* Hf1 S8 Sn2 Zr1 (P2/m), neutral vacancy on the tin sublattice (V_Sn) (site 2 of 2), supercell size: 24 atoms, reference: pure elements: r2SCAN+D3(BJ) formation energy 4.83 eV
* LiScPb2O6 (R3), neutral Li vacancy, 40-atom cell, from the pure elements: r2SCAN+rVV10 formation energy 5.97 eV
* Cu4 Mg1 Ti1 (F-43m), neutral vacancy on the copper sublattice (V_Cu), supercell size: 24 atoms, reference: pure elements: GGA-PBEsol formation energy 1.43 eV
* Pb2 Pd3 Te2 (Pmmn), neutral vacancy on the palladium sublattice (V_Pd) (9-fold site), supercell size: 28 atoms, reference: pure elements: GGA-PBEsol formation energy 0.91 eV